crystal & space group & case & functional & result \\
\hline
CuSrP & P-6m2, No. 187 & - & HSE12 & arithmetic mean of the Voigt and Reuss shear moduli 48.66 GPa; Hill Young's modulus EH 117.9 GPa; C11 162.7 GPa; C12 39.76 GPa; C13 23.27 GPa; C33 124.2 GPa \\
BiGa2CoLa & P4/mmm, No. 123 & - & r2SCAN & calculated band gap 0.0 eV \\
BiTa2Zr4Sb & P4/mmm, No. 123 & m/n superlattice, m = 2, n = 2 & PBEsol & density of states N(E) averaged over approximately EF ± 0.4 eV 0.676 states/eV per atom \\
Bi2VSbO8 & P2/c & 2 + 2 superlattice & HSE06 & mass per unit volume 7.402 g/cm³; average distance from each atom to its closest neighbor 1.906 angstrom; length of lattice vector b 11.31 angstrom; lattice parameter c 5.062 angstrom; β (conventional cell) 97.46 degrees; average nearest-neighbor distance around V (CN = 4) 1.722 angstrom \\
Sn2MgCaO6 & C2/m, No. 12 & m/n superlattice, m = 2, n = 2 & SevenNet-0+D3(BJ) (machine-learned potential) & formation enthalpy -2.2 eV atom⁻¹ \\
β-CuRbC2 & - & - & TASK & photon energy at which the absorption coefficient reaches 10 μm⁻¹ 2.716 eV; reflectance at 589 nm 12.03 %; refractive index at a wavelength of 589 nm 2.062; imaginary part of the refractive index at 589 nm 0.000; refractive index at a wavelength of 193 nm 1.215; imaginary part of the refractive index at 193 nm 0.346 \\
AlScTe3 & Imm2, No. 44 & m/n superlattice, m = 1, n = 1 & DD-PBE0 & calculated band gap 2.3 eV \\
GaLiCo4Ge2 & P4/mmm, No. 123 & m/n superlattice, m = 1, n = 1 & r2SCAN & atomic volume 11 A^3/atom \\
TlCaSCl & - & sheet, bilayer, parallel stacking, Tl over Cl & rev-vdW-DF2 & bilayer E_bind per unit area 0.112 J/m² \\
AlPtMg & P63/mmc, No. 194 & - & PET-OMat-S (machine-learned potential) & B0 106 GPa \\
Zn4AuCuPt2La2 & P-4m2, No. 115 & m/n superlattice, m = 1, n = 1 & WC & density of states N(E) averaged over approximately EF ± 0.4 eV 0.555 states/eV per atom \\
Ta4Nb2Mo3W3 & R-3m & 2 + 2 superlattice & PBEsol & atomic volume 17 A^3/atom \\